Calculated properties

HSE06 predicts that PbAuNi₂ (Fm-3m) (remark: doubtful: it includes the strain energy of another functional's geometry) has a formation energy from the elements of 0.08 eV per atom. HSE06 gives SrIrNiP2 (I-4m2) (remark: without LO-TO splitting) a highest Γ-point phonon frequency of 370 cm^-1.